LiSrBi (No. 62), neutral Bi-site vacancy (VBi), relative to the pure elements, supercell of 24 atoms; HSE06 hybrid DFT (remark: doubtful: it includes the strain energy of another functional's geometry); E_form 4.0 eV
InGa3P3As (R3m), neutral Ga vacancy (site 1 of 3), 32-atom cell, from the pure elements; r2SCAN meta-GGA (remark: doubtful); E_form 2.6 eV